Simulation summary

We ran vdW-DF-C09 on Sr4PdZn3 [Pmm2] and found that its density of electronic states g(E) within roughly 0.4 eV on either side of the Fermi level is 0.653 states/eV per atom.
We ran r2SCAN on Pd incorporated on the vanadium sublattice in inverse trirutile WV2O6 (1/8 substitution) and found that its density of electronic states g(E) within roughly 0.4 eV on either side of the Fermi level is 0.330 states/eV per atom, its spin polarisation near the Fermi level is 92.51 %, its total magnetization of the cell is 11 μB and its max. atomic spin moment ms is 1.542 μB.
When Nb3V5Pd [Imm2] is calculated with WC, the density of electronic states g(E) within roughly 0.4 eV on either side of the Fermi level is 1.125 states/eV per atom.
When Ca3Mg4Ge4 [C2/m] is calculated with r2SCAN, the density of electronic states g(E) within roughly 0.4 eV on either side of the Fermi level is 0.125 states/eV per atom.
We ran BEEF-vdW on Sb incorporated on the Sn sublattice in Pd7Sn [Fm-3m] (1/4 substitution) and found that its density of electronic states g(E) within roughly 0.4 eV on either side of the Fermi level is 1.192 states/eV per atom.
When TiCuAl [I4mm] is calculated with optB88-vdW, the density of electronic states g(E) within roughly 0.4 eV on either side of the Fermi level is 0.701 states/eV per atom.
We ran PBEsol on a neutral Al monovacancy in Co2CuAl2 [R-3m] (35 atoms/cell) and found that its density of electronic states g(E) within roughly 0.4 eV on either side of the Fermi level is 0.985 states/eV per atom, its spin polarisation near the Fermi level is -43.63 %, its total magnetization of the cell is 14.2 μB and its max. atomic spin moment ms is 1.329 μB.
We ran HSE12s on Ge incorporated on the S sublattice in 2H-NbS2 [P63/mmc] (25% Ge-doped) and found that its density of electronic states g(E) within roughly 0.4 eV on either side of the Fermi level is 0.420 states/eV per atom.